harmonic transition-state theory on rev-vdW-DF2 predicts that the reaction Ru(EtCp)(dmpd)* + O* → Ru(dmpd)* + cyclo[C(CH2CH3)(O)CHCHCHCH]* on Ru(0001) (dmpd: 2,4-dimethylpentadienyl) (remark: this method missed its lab check on barriers; an adsorbed state has a lower form, perhaps behind a barrier; a lower path, on which other bonds change too, may exist; a lower minimum lies just before the saddle; only an estimate, as no saddle converged) has a log10 of the forward rate constant in site⁻¹ s⁻¹ at 200 °C and unit coverages of -10.6, a log10 of the forward rate constant in site⁻¹ s⁻¹ at 300 °C and unit coverages of -6.2 and a log10 of the forward rate constant in site⁻¹ s⁻¹ at 400 °C and unit coverages of -3.2.
harmonic transition-state theory on RPBE//rev-vdW-DF2 predicts that MoO2Cl2* + BH2* → MoO2Cl* + BH2Cl* on Mo(110) (remark: no saddle was found on the path) has a log10 of the forward rate constant in site⁻¹ s⁻¹ at 200 °C and unit coverages of 2.2, a log10 of the forward rate constant in site⁻¹ s⁻¹ at 300 °C and unit coverages of 4.1, a log10 of the forward rate constant in site⁻¹ s⁻¹ at 400 °C and unit coverages of 5.4 and a log10 of the site-normalized backward rate constant in s⁻¹ at unit coverages, 300 °C of 7.9.